compound & symmetry & method & states at the Fermi level [per eV per atom] \\
\hline
Ca$_6$Mg$_2$O & Fm$\bar{3}$m, no. 225 & r²SCAN & 0.87 \\
Ba$_5$LaO$_6$ & C2/m, no. 12 & r²SCAN & 0.18 \\
Ag$_2$La$_3$Y & Pmc2$_1$, no. 26 & r²SCAN & 0.97 \\
Au$_3$Ba$_3$In$_8$ & Immm, no. 71 & r²SCAN & 0.42 \\
CoFeGaNi & F$\bar{4}$3m, no. 216 & r²SCAN & 0.45 \\
ordered Fe$_3$Ga$_{0.5}$Al$_{0.5}$ & Cmmm, no. 65 & r²SCAN & 0.40 \\
Remeika phase La$_3$Ru$_4$Sn$_{13}$ & - & r²SCAN & 0.43 \\
AgBr$_6$SbTl & P$\bar{3}$1c, no. 163 & r2SCAN+rVV10 & 0.49 \\